1. orthorhombic BaSi<sub>2</sub>, (010) slab, top layer Si, then Ba<sub>2</sub>Si<sub>2</sub>: DFT-r2SCAN surface formation energy 0.5 J/m^2
2. La<sub>2</sub>Zr<sub>2</sub>O<sub>7</sub> (lanthanum zirconium oxide) (space group C2/m), point defect Mg<sub>La</sub>: DD-RSH-CAM E(0/−) - E<sub>VBM</sub> 2.34 eV, E<sub>CBM</sub> - E(0/−) 4.86 eV
3. SrLuCuS<sub>3</sub> (strontium lutetium copper sulfide) (space group Cmcm), point defect v<sub>S</sub>, Wyckoff position 8f (0, 0.37, 0.56): r2SCAN with HSE06 band edges (remark: further charges may be stable) ZPL energy for electron capture by the +2 charge state 1.17 eV, structural relaxation energy after a defect of charge +2 captures an electron 0.68 eV, ⟨ħω⟩ (e⁻ capture, initial q = +2) 18 meV, lower-bound estimate of the Huang–Rhys parameter S for electron trapping in charge state +2 38.1, classical ΔE<sub>b</sub> for nonradiative electron capture at charge +2 0.09 eV, PL peak position for radiative electron capture by the +2 charge state 0.48 eV
4. Ag2GaAlTe4 (space group I-4), N on Te's site, in the growth that favours it most: r2SCAN+rVV10 with HSE06 band edges formation energy with the Fermi level at midgap 3.09 eV
5. full-Heusler LiRhGa<sub>2</sub>, (100) slab, top layer a half-occupied layer of Ga, then LiRh: DFT-r2SCAN displacement of surface gallium atoms away from the middle of the slab -0.30 Å
6. B2 CsI, (100) slab, top layer a half-occupied layer of I, then Cs, from the bulk band edges: DFT-HSE06 CBM depth below vacuum 2.5 eV [experiment: CsI (Pm-3m): electron affinity 0.1 eV]
7. AuAlTe<sub>2</sub> (gold aluminum telluride) (space group Ibam), point defect F<sub>Te</sub>, defect formation energy minimized over growth conditions: r2SCAN+rVV10 with HSE06 band edges formation energy in the +1 charge state with the Fermi level at the valence band maximum 1.56 eV, formation energy in the -1 charge state with the Fermi level at the valence band maximum 3.16 eV
8. Ag<sub>2</sub>Ga<sub>2</sub>TeS<sub>3</sub> (space group C2), point defect v<sub>S</sub>, on the 4c site with fractional coordinates (0.25, 0.71, 0.7): r2SCAN with HSE06 band edges (remark: further charges may be stable) E(2+/0) - E<sub>VBM</sub> 0.66 eV, E<sub>CBM</sub> - E(2+/0) 1.26 eV, E(0/−) - E<sub>VBM</sub> 1.48 eV, E<sub>CBM</sub> - E(0/−) 0.44 eV, E(−/2−) - E<sub>VBM</sub> 1.91 eV, E<sub>CBM</sub> - E(−/2−) 0.01 eV
9. ZnSc<sub>2</sub>S<sub>4</sub> thiospinel, point defect S<sub>Zn</sub>: r2SCAN with HSE06 band edges (remark: further charges may be stable) ZPL energy for electron capture by the +1 charge state 1.15 eV, structural relaxation energy after a defect of charge +1 captures an electron 0.59 eV, ⟨ħω⟩ (e⁻ capture, initial q = +1) 26 meV, lower-bound estimate of the Huang–Rhys parameter S for electron trapping in charge state +1 22.8, classical ΔE<sub>b</sub> for nonradiative electron capture at charge +1 0.14 eV, PL peak position for radiative electron capture by the +1 charge state 0.56 eV
10. La4Bi2S9 (space group Pnma), (100) surface, ending in half a plane of S over S, La, BiS, Bi, S, S, S, S, La, La, La, S, S, S, S, La, La, La, S, S, S, S, Bi, BiS, La, S, 2 S and S, from the bulk band edges: r2SCAN+rVV10 CBM depth below vacuum 4.5 eV
11. CdZnS<sub>2</sub> (cadmium zinc sulfide) (space group P-4m2), point defect N<sub>S</sub>: r2SCAN with HSE06 band edges E(0/−) - E<sub>VBM</sub> 0.69 eV, E<sub>CBM</sub> - E(0/−) 1.85 eV
12. Y<sub>3</sub>Cu<sub>3</sub>Sb<sub>4</sub> (yttrium copper antimonide) (space group I-43d), point defect Cu<sub>i</sub>, defect formation energy minimized over growth conditions: r2SCAN with HSE06 band edges formation energy in the +1 charge state with the Fermi level at the valence band maximum 0.92 eV, formation energy in the 0 charge state with the Fermi level at the valence band maximum 1.54 eV
13. wurtzite ZnSe (space group P63mc), Zn migration by the interstitial mechanism, charge: 2, path: the easiest that leads in all three directions: r2SCAN on a learned potential's paths E<sub>m</sub> (3D) 0.17 eV
14. Sn<sub>0.259</sub>Hf<sub>0.741</sub>Se<sub>2</sub> (space group P-3m1), randomly substituted solid solution: r2SCAN+rVV10 alloy mixing energy E<sub>mix</sub> 32.8 meV/atom, enthalpic interaction parameter 0.513 eV per shared site, mass density 6.90 g/cm^3, (V − V<sub>Vegard</sub>)/V<sub>Vegard</sub> 1.0 %
15. Bi<sub>3</sub>AsTe<sub>6</sub> (space group R3m), point defect v<sub>Bi</sub>, site at 0 0 0.51, multiplicity 3, Wyckoff letter a: r2SCAN+rVV10 with HSE06 band edges E(+/3−) - E<sub>VBM</sub> 0.12 eV, E<sub>CBM</sub> - E(+/3−) 0.53 eV
16. CuTiPSe<sub>5</sub> (space group P-1), point defect H<sub>i</sub>: DFT-HSE06 E(+/0) - E<sub>VBM</sub> 0.43 eV, E<sub>CBM</sub> - E(+/0) 0.50 eV